Formula	Functional	Remark	Result
amorphous Ge43Si17Se40	r²SCAN+rVV10	a learned potential made the glass	harmonic vibrational heat capacity per unit mass at 100 K 0.224 J/g·K; harmonic vibrational heat capacity per unit mass at 150 K 0.279 J/g·K; harmonic vibrational heat capacity per unit mass at 200 K 0.310 J/g·K; harmonic vibrational heat capacity per unit mass at 250 K 0.328 J/g·K; harmonic vibrational heat capacity per unit mass at 300 K 0.339 J/g·K; harmonic vibrational heat capacity per unit mass at 400 K 0.351 J/g·K
amorphous Co55Fe21Zr14B10	r2SCAN meta-GGA	a learned potential made the glass	harmonic vibrational heat capacity per unit mass at 100 K 0.226 J/g·K; harmonic vibrational heat capacity per unit mass at 150 K 0.304 J/g·K; harmonic vibrational heat capacity per unit mass at 200 K 0.346 J/g·K; harmonic vibrational heat capacity per unit mass at 250 K 0.371 J/g·K; harmonic vibrational heat capacity per unit mass at 300 K 0.387 J/g·K; harmonic vibrational heat capacity per unit mass at 400 K 0.404 J/g·K
a-SbTeSeS (atomic ratio Sb:Te:Se:S = 52:14:21:13)	r²SCAN+rVV10	a learned potential made the glass	harmonic vibrational heat capacity per unit mass at 500 K 0.241 J/g·K; harmonic vibrational heat capacity per unit mass at 600 K 0.242 J/g·K
amorphous Si55Ca37Ti8 oxide	r²SCAN+rVV10	a learned potential made the glass	harmonic vibrational heat capacity per unit mass at 500 K 0.904 J/g·K; harmonic vibrational heat capacity per unit mass at 600 K 0.951 J/g·K
amorphous Fe48Co22Ni19P11	r2SCAN meta-GGA	a learned potential made the glass	harmonic vibrational heat capacity per unit mass at 100 K 0.242 J/g·K; harmonic vibrational heat capacity per unit mass at 150 K 0.331 J/g·K; harmonic vibrational heat capacity per unit mass at 200 K 0.377 J/g·K; harmonic vibrational heat capacity per unit mass at 250 K 0.403 J/g·K; harmonic vibrational heat capacity per unit mass at 300 K 0.419 J/g·K; harmonic vibrational heat capacity per unit mass at 400 K 0.435 J/g·K
a-Si–Zn–P–O (27.4 at.% Si, 4.1 at.% Zn, 2.7 at.% P and 65.8 at.% O)	r²SCAN+rVV10	a learned potential made the glass; the cells have voids	harmonic vibrational heat capacity per unit mass at 100 K 0.265 J/g·K; harmonic vibrational heat capacity per unit mass at 150 K 0.402 J/g·K; harmonic vibrational heat capacity per unit mass at 200 K 0.517 J/g·K; harmonic vibrational heat capacity per unit mass at 250 K 0.613 J/g·K; harmonic vibrational heat capacity per unit mass at 300 K 0.694 J/g·K; harmonic vibrational heat capacity per unit mass at 400 K 0.818 J/g·K
a-GeTeSe (atomic ratio Ge:Te:Se = 47:27:26)	r²SCAN+rVV10	a learned potential made the glass	harmonic vibrational heat capacity per unit mass at 500 K 0.276 J/g·K; harmonic vibrational heat capacity per unit mass at 600 K 0.277 J/g·K
a-AgGeSbTe (atomic ratio Ag:Ge:Sb:Te = 10:23:11:56)	r²SCAN+rVV10	a learned potential made the glass	harmonic vibrational heat capacity per unit mass at 100 K 0.182 J/g·K; harmonic vibrational heat capacity per unit mass at 150 K 0.202 J/g·K; harmonic vibrational heat capacity per unit mass at 200 K 0.210 J/g·K; harmonic vibrational heat capacity per unit mass at 250 K 0.214 J/g·K; harmonic vibrational heat capacity per unit mass at 300 K 0.216 J/g·K; harmonic vibrational heat capacity per unit mass at 400 K 0.219 J/g·K
a-Si–Al–O–N (31.5 at.% Si, 8.4 at.% Al, 29.5 at.% O and 30.7 at.% N)	r²SCAN+rVV10	a learned potential made the glass	harmonic vibrational heat capacity per unit mass at 500 K 0.970 J/g·K; harmonic vibrational heat capacity per unit mass at 600 K 1.04 J/g·K
a-Hf–Zr–Si–Al–O–N (16.5 at.% Hf, 8.4 at.% Zr, 6.6 at.% Si, 5.1 at.% Al, 48.8 at.% O and 14.6 at.% N)	r²SCAN+rVV10	a learned potential made the glass	harmonic vibrational heat capacity per unit mass at 500 K 0.429 J/g·K; harmonic vibrational heat capacity per unit mass at 600 K 0.447 J/g·K
amorphous La74Ti26 oxide	r²SCAN+rVV10	a learned potential made the glass	harmonic vibrational heat capacity per unit mass at 100 K 0.184 J/g·K; harmonic vibrational heat capacity per unit mass at 150 K 0.262 J/g·K; harmonic vibrational heat capacity per unit mass at 200 K 0.316 J/g·K; harmonic vibrational heat capacity per unit mass at 250 K 0.354 J/g·K; harmonic vibrational heat capacity per unit mass at 300 K 0.379 J/g·K; harmonic vibrational heat capacity per unit mass at 400 K 0.411 J/g·K
amorphous C86B8H6 at 3.199 g/cm³	r²SCAN+rVV10	a learned potential made the glass; the glass is under strong stress	harmonic vibrational heat capacity per unit mass at 500 K 1.24 J/g·K; harmonic vibrational heat capacity per unit mass at 600 K 1.44 J/g·K